* m-HfO$_{2}$ (-101) slab in vacuum (P21/c, 8 cation layers), 1 substitutional (NH)_O per 35 Å² of each surface: r²SCAN+rVV10 (remark: not checked against measurements) change from the bulk in the spacing between cation layers 1 and 2 (counted from the surface, mean of both faces) -8.5 %, change from the bulk in the spacing between cation layers 2 and 3 (counted from the surface, mean of both faces) 0.0 %, change from the bulk in the spacing between cation layers 3 and 4 (counted from the surface, mean of both faces) 0.7 %, change from the bulk in the spacing between cation layers 4 and 5 (counted from the surface, mean of both faces) -0.9 %
* unsupported 5-cation-layer Hf$_{0.5}$Zr$_{0.5}$O$_{2}$ (211) slab cleaved from the antipolar Pbca phase, cations ordered in alternating Hf and Zr planes, 8 H$_{2}$O added to each face of the 90 Å² surface cell, Miller indices for a 10.0 × 5.2 × 5.1 Å cell: r²SCAN+rVV10 (remark: not checked against measurements; some molecules are loosely bound and turn easily; sensitive to the arrangement of H) change from the bulk in the spacing between cation layers 1 and 2 (counted from the face with the higher vacuum level) -0.3 %, change from the bulk in the spacing between cation layers 2 and 3 (counted from the face with the higher vacuum level) 0.1 %, change from the bulk in the spacing between cation layers 3 and 4 (counted from the face with the higher vacuum level) 0.1 %, change from the bulk in the spacing between cation layers 4 and 5 (counted from the face with the higher vacuum level) -0.1 %